{"compound": "In₂AlSb₃(100) slab", "space_group": "I4̄m2, no. 119", "system": "6.8 Å film", "method": "r²SCAN", "surface energy [J/m2]": 0.54}
{"compound": "Sc2YN3", "space_group": "P-3m1", "system": "(10-10) surface, 11.3 Å film", "method": "GGA-PBEsol", "E_vac − E_VBM [eV]": 3.17}
{"compound": "In₅P₂As₃", "space_group": "R3m, no. 160", "method": "MACE-MPA-0+D3(BJ) (machine-learned potential)", "V/N [Å³/atom]": 27.6}
{"compound": "CuPt-ordered In₂PAs(112̄0) slab", "system": "4.2 Å film", "method": "GGA-PBE", "CBM depth below vacuum [eV]": 3.60}